Simulation summary

LiRuGa2 [Fm-3m, #225], Li-site Ag, 1 in every 8 substituted; DFT-PBE; substitution energy 1.02 eV
cubic RhSi [P213, #198], Si-site Sb, 1 in every 16 substituted; DFT-PBE (remark: doubtful); substitution energy 1.92 eV
SnSi5C6 [P3m1, #156], Sn-site Al, 1 in every 4 substituted; DFT-PBEsol (remark: doubtful); substitution energy -2.17 eV
CuAl2-type Fe2B, Fe-site Co, 1 in every 16 substituted; DFT-r2SCAN; substitution energy 0.01 eV
NbSiAs [P4/nmm, #129], Nb-site Ta, 1 in every 8 substituted; AM05 (remark: doubtful: it includes the strain energy of another functional's geometry); substitution energy 0.28 eV
Sn2S3Se [Imm2], Sb substituting for S (site 2 of 3), 1 in 12; DFT-PBEsol; substitution energy 1.59 eV
MgZn7O8 [P3m1, #156], O-site P (site 7 of 8), 1 in every 24 substituted; PW91 (remark: doubtful: it includes the strain energy of another functional's geometry); substitution energy 4.94 eV
diamond-cubic Ge, substitutional C, 1 in every 32 substituted; DFT (LDA); substitution energy 2.26 eV
C40 CrSi2 [P6222, #180], Cr-site Nb, 1 in every 9 substituted; SevenNet-l3i5 (machine-learned potential); substitution energy 0.36 eV
InGa4As5 [Cm, #8], As-site Sb (site 2 of 5), 1 in every 15 substituted; DFT-PBE; substitution energy 0.66 eV
GeSi15 [Amm2, #38], Si-site B (site 4 of 8), 1 in every 30 substituted; PET-OMat-S (machine-learned potential); substitution energy 0.58 eV
chalcopyrite MgGeP2, Ge-site Bi, 1 in every 8 substituted; DFT-r2SCAN; substitution energy 1.77 eV
rock-salt TaC [Fm-3m, #225], C-site B, 1 in every 16 substituted; DFT-PBE (remark: doubtful: it includes the strain energy of another functional's geometry); substitution energy 0.13 eV
CuPt-ordered GaAlAs2 [R3m, #160], Ga-site In, 1 in every 7 substituted; DFT-PBEsol (remark: doubtful: it includes the strain energy of another functional's geometry); substitution energy 0.30 eV
TiSnS3Se [P3m1], Sb substituting for S (site 1 of 3), under +1.6% of biaxial strain in the (0001) plane, 1 in 12; DFT (LDA) (remark: doubtful: it includes the strain energy of another functional's geometry); substitution energy 1.90 eV
MgCdSSe [Pmm2, #25], Se-site N (site 1 of 3), 1 in every 6 substituted; SevenNet-0 (machine-learned potential); substitution energy 2.25 eV
Nb5Si3 [Fmmm, #69], Si-site Zn (10-fold site), 1 in every 12 substituted; DFT-PBEsol; substitution energy 1.67 eV
Nb2MoN3 [P-6m2, #187], N-site C (next to 3 Mo and 3 Nb), 1 in every 12 substituted; LAK (remark: doubtful: it includes the strain energy of another functional's geometry); substitution energy 0.32 eV
Ge3Si [Pmn21], In substituting for Si, 1 in 8; PET-OMAD-S (machine-learned potential); substitution energy 0.59 eV
Sn2Si [Imma, #74], Sn-site As (next to 4 Sn), 1 in every 20 substituted; DFT-PBEsol (remark: doubtful: it includes the strain energy of another functional's geometry); substitution energy 0.02 eV
HfZr3O8 [Pmm2, #25], Zr-site Nb (site 2 of 2), 1 in every 12 substituted; DFT-PBE; substitution energy 3.29 eV
Sn2Si5Ge7 [Cm, #8], Si-site In (site 3 of 3), 1 in every 10 substituted; MACE-MPA-0 (machine-learned potential); substitution energy 0.55 eV
Cd2Be3S4Te [Cm], As substituting for S (site 1 of 4), 1 in 12; DFT-PBE; substitution energy 1.61 eV
Zr2CS MAX phase, C-site B, 1 in every 8 substituted; DFT-r2SCAN; substitution energy 0.61 eV